Calculated properties

- AlN (space group F-43m), (110) surface, 7.7 Å film: PBEsol electron affinity 3.21 eV [experimental value: AlN (wurtzite, P63mc): electron affinity 1.9 eV (298 K)]
- MoO$_6$W (space group Pmc2$_1$), two-dimensional structure, number of layers: 3: r2SCAN+rVV10 (remark: doubtful) electron affinity 8.55 eV
- C$_3$NbSi$_2$(11$\bar{2}$0) slab (space group P3m1), film thickness 6.3 Å: r²SCAN electron affinity 4.09 eV
- InN(10$\bar{1}$0) slab, film thickness 12.4 Å: HSEsol electron affinity 4.92 eV [experimental value: InN (P63mc): electron affinity 5.8 eV (approximate)]
- Sb$_2$SrZn$_2$(11$\bar{2}$0) slab (space group P$\bar{3}$m1), film thickness 6.7 Å: AM05 electron affinity 2.92 eV
- Cl$_3$K$_2$Na(11$\bar{2}$0) slab (space group P$\bar{3}$m1), film thickness 4.3 Å: PBE electron affinity 1.61 eV
- AsIMg$_2$(11$\bar{2}$0) slab (space group R3m), film thickness 6.7 Å: PW91 electron affinity 3.59 eV
- scotlandite (O$_3$PbS), (010) slab, film thickness 10.6 Å: HSE06@PBE electron affinity 2.68 eV
- BiSbSnTe$_4$, two-dimensional structure: HSE06 (remark: doubtful) electron affinity 4.30 eV
- OPb (space group Pmn2$_1$), two-dimensional structure, number of layers: 3: PBE+D3(BJ) (remark: doubtful: the k-points may have missed a band edge, or a crossing of bands) electron affinity 2.62 eV
- HfO$_4$Ti(100) slab (space group C2), film thickness 9.7 Å: HSEsol electron affinity 4.23 eV
- HfSn2SSe5 (space group Cm), sheet, 2 layers: r2SCAN+D3(BJ) electron affinity 5.55 eV
- In$_2$NP(110) slab (space group Pmc2$_1$), film thickness 10.0 Å: WC electron affinity 4.36 eV
- AgGaTe2 (space group I-42d), (110) surface, 6.7 Å film: PBEsol electron affinity 4.48 eV
- Sb$_2$Se$_2$Te (space group R$\bar{3}$m), two-dimensional structure, 1 layer thick: PBE+D3(BJ) electron affinity 4.59 eV
- S$_2$ScTl(11$\bar{2}$0) slab (space group P6$_3$/mmc), film thickness 5.7 Å: PBE electron affinity 2.98 eV
- Cd2SeTe (space group P3m1), (11-20) surface, 4.5 Å film: PBE0@PBE electron affinity 2.99 eV
- Cs$_2$CuNbSe$_4$(100) slab (space group Fddd), film thickness 5.7 Å: PBEsol electron affinity 3.66 eV
- AsGa(110) slab, film thickness 16.3 Å: LDA electron affinity 4.54 eV [experimental value: electron affinity 4.07 eV (single crystal, (110) face, photoelectric threshold minus gap)]
- PtS$_4$Sn (space group C2/m), two-dimensional structure, number of layers: 2: LDA electron affinity 5.32 eV
- chalcopyrite CuGaSe$_2$(110) slab (space group I$\bar{4}$2d), film thickness 13.8 Å: PBEsol electron affinity 4.25 eV [experimental value: CuGaSe2 (I-42d): electron affinity 4 eV]
- zinc-blende GeSi(110) slab, H-capped slab of thickness 5.9 Å: HSEsol electron affinity 2.99 eV
- BN (space group P$\bar{6}$m2), two-dimensional structure, number of layers: 2: r²SCAN (remark: doubtful) electron affinity 0.97 eV [experimental value: BN (cubic, F-43m): electron affinity -0.3 eV]
- β-quartz BeF$_2$(10$\bar{1}$1) slab, film thickness 6.6 Å: r²SCAN electron affinity 2.14 eV